crystal & space group & system & method & surface energy γ [J m-2] \\
\hline
GeMgN$_{2}$(001) surface & P2$_{1}$/c, No. 14 & thickness t = 8.3 Å & DFT (r2SCAN) & 2.04 \\